YPd6Sb (space group P4/mmm) by HISS => N(E) within ~0.2 eV of EF 0.397 states/eV per atom